Computed values

Q: What does r²SCAN give for Sr2SnO4 in P42/ncm?
A: The theoretical density is 5.71 g/cc, the energy above the lowest-energy combination of other phases is -11 meV per atom and the energy of cohesion is 5.24 eV/atom.

Q: What does r²SCAN give for VMoO5F in P21?
A: The theoretical density is 3.98 g/cc, the energy above the lowest-energy combination of other phases is 32 meV per atom and the energy of cohesion is 5.50 eV/atom.

Experimentally, AlWO4 (C2/m) has a density of 7.69 g/cm³ (single crystal).
Q: What does r²SCAN give for AlWO4 in Immm?
A: The theoretical density is 7.65 g/cc, the energy above the lowest-energy combination of other phases is 10 meV per atom and the energy of cohesion is 6.52 eV/atom.

In experiments on CaHBr (P4/nmm), the density is 3.41 g/cm³ (PbFCl type).
Q: What does r2SCAN+rVV10 give for PbFCl-type CaHBr?
A: The theoretical density is 3.47 g/cc, the energy above the lowest-energy combination of other phases is -41 meV per atom and the energy of cohesion is 3.56 eV/atom.

Measurements on Fe3N (P6322) find a density of 7.36 g/cm³.
Q: What does r²SCAN give for Fe3N in I41/amd?
A: The theoretical density is 6.63 g/cc, the energy above the lowest-energy combination of other phases is 429 meV per atom, the energy of cohesion is 4.36 eV/atom and the N(EF) is 0.82 per eV per atom.

Q: What does PBEsol give for Al20Si4P15 in Pmma?
A: The theoretical density is 2.30 g/cc, the energy above the lowest-energy combination of other phases is 79 meV per atom and the N(EF) is 0.13 per eV per atom.

Q: What does r2SCAN+rVV10 give for KGaAl2SnP4 in P63mc?
A: The theoretical density is 3.26 g/cc, the energy above the lowest-energy combination of other phases is 43 meV per atom and the energy of cohesion is 3.78 eV/atom.

Q: What does r2SCAN+U give for Na5NiO4 in Pbca?
A: The theoretical density is 2.95 g/cc and the energy above the lowest-energy combination of other phases is -11 meV per atom.